DFT results

1. cubic Hf-Co compound HfCo3 (Pm-3m): SevenNet-l3i5 (machine-learned potential) lowest optical phonon frequency at Γ (imaginary shown as negative) 80.12 cm-1
2. tetragonal magnesium tin oxide MgSn3O4 (P4mm), at 2 GPa: r²SCAN+D3(BJ) relative volume change -6.314 %
3. monoclinic Ni3Pd2PtMnFe (Pm), at 3 GPa: HSE06 (remark: doubtful: the cell isn't fully relaxed) near-Fermi-level density of states (DOS, window half-width ≈ 0.2 eV) 0.364 states/eV per atom, spin polarisation in the vicinity of the Fermi level -35.24 %, max. atomic spin moment ms 4.222 Bohr magnetons
4. monoclinic indium gallium aluminum selenide InGaAl4Se6 (Cm): HSE06+D3 unit cell dimension a 17.50 Å, unit-cell parameter b 3.770 Å, cell parameter along the c axis 9.973 Å, crystal density 4.020 g/cm³, mean distance to the closest neighbouring atom 2.449 Å, β (conventional cell) 105.8 deg
5. monoclinic Fe-Pt-Pd compound FePt3Pd3 (Cm), using the FeCo3Pd3 cell parameters: PBEsol net spin moment 0.54 μ_B/atom
6. rhombohedral YCaPTe (R3m), using the CaLaPTe cell parameters: HSE12 calculated Eg (direct) 2.685 eV
7. rhombohedral Al4HgAs4S (R3m), using the HgGa4As4S cell parameters: r2SCAN average electron effective mass 0.16 mₑ
8. orthorhombic copper mercury gallium sulfide CuHg2GaS4 (Ama2): SevenNet-l3i5 (machine-learned potential) volume per atom 22.8 Å³ per atom